Calculated properties

compound; symmetry; system; theory; result
M-type TaLuO4; -; Ta self-interstitial, optimal growth conditions for forming the defect; r²SCAN with HSE06 band edges; formation energy at the VBM for charge state +1 0.66 eV
Si; -; substitutional Pt, optimal growth conditions for forming the defect; r²SCAN with HSE06 band edges; formation energy at the VBM for charge state 0 1.81 eV
MoSc2CaO6; No. 1; -; r²SCAN+U; "Ca a-axis RMS displacement at 298 K 0.076 Å; b-axis RMS displacement of Ca at 298 K 0.075 Å; rms vibrational amplitude of calcium in the c direction at 298 K 0.082 Å; Sc a-axis RMS displacement at 298 K 0.065 Å; b-axis RMS displacement of Sc at 298 K 0.066 Å; rms vibrational amplitude of scandium in the c direction at 298 K 0.066 Å"
GaIn2Ir; No. 141; -; r²SCAN; "electric field gradient (EFG) V_zz at iridium nuclei -7.78 ×10²¹ V/m²; iridium electric field gradient (EFG) asymmetry parameter 0.00; size of the Ir NMR quadrupolar coupling C_Q 153 MHz; position of the highest-frequency peak in the iridium NQR spectrum 76.7 MHz"
Na3B3O7H2; No. 62; 300 K; r²SCAN; "median mean free path of heat-carrying phonons 12 nm; κ-weighted median phonon relaxation time 3.5 ps"
V3TiN4; No. 221; -; r²SCAN+SOC; "magnetic anisotropy energy density -0.042 MJ/m³; E_MAE -0.0064 meV per magnetic atom"
2H-NbTe2; -; -; r²SCAN; "Neel temperature 100 K; T_MF 383 K; magnon bandwidth W 515 meV"
RuMnCrGe; No. 119; Ru-99 Mossbauer data; r²SCAN; "Ru isomer shift δ (vs. Ru metal) -0.33 mm/s; eQV_zz(Ru) -0.21 mm/s; electric field gradient (EFG) V_zz at ruthenium nuclei -2.70 ×10²¹ V/m²; ruthenium electric field gradient (EFG) asymmetry parameter 0.00"